Compound	Space group	Theory	Phonon cutoff energy [meV]
NiAs-type CuSn	#194	r2SCAN	30
C15 NbCr2	Fd-3m	r2SCAN	51
Zr2Al3	Fdd2	r2SCAN	49
C36 NbZn2	#194	r2SCAN	40
cubic TaO	#221	PBEsol + spin-orbit coupling	80
tetragonal Ta4NbW	#123	PBEsol + spin-orbit coupling	26
orthorhombic SrMg2Pd	#63	r2SCAN	32
hexagonal Zr5Ir3	#193	r2SCAN	35
hexagonal Mg3RhAu2In3	#189	r2SCAN	29
orthorhombic Ni8Ge2B3	#59	PBEsol	95
BaRuIrGe2	I-4m2	PBEsol + spin-orbit coupling	34
L12 Cu3Ag	Pm-3m	r2SCAN	30